Simulation summary

orthorhombic Al3BP2As2 (space group #25), neutral vacant B site, 72-atom supercell by r2SCAN => average displacement of first-nearest-neighbor atoms away from the defect site 0.131 Å, maximum displacement of a host atom from its unrelaxed position 0.303 Å
orthorhombic Fe6PtNi5 (space group #65), neutral vacant Fe site (next to 4 Fe, 7 Ni and 1 Pt), 36-atom supercell by r2SCAN => average displacement of first-nearest-neighbor atoms away from the defect site -0.043 Å, maximum displacement of a host atom from its unrelaxed position 0.137 Å